Computed values

| Compound | Case | Method | Remark | Surface energy (mean of both faces, relative to the equally strained crystal and free H2O at 0 K) [J/m²] | Energy relative to the bulk monoclinic (P21/c) phase without strain and free H2O at 0 K [meV per cation] | Energy of the equally strained crystal that it was cut from relative to the bulk monoclinic (P21/c) phase without strain [meV per cation] |
|---|---|---|---|---|---|---|
| a free-standing (001) film of 6 cation layers cut from polar orthorhombic (Pca21) ZrO2 | polar axis c, at -1.5% biaxial strain, with 1 × (OH⁻ added on the positive face and H⁺ added on the negative face) per 26 Å² cell | r2SCAN on r2SCAN+rVV10 geometries | not checked against measurements | 1.2 | 412.0 | 79.1 |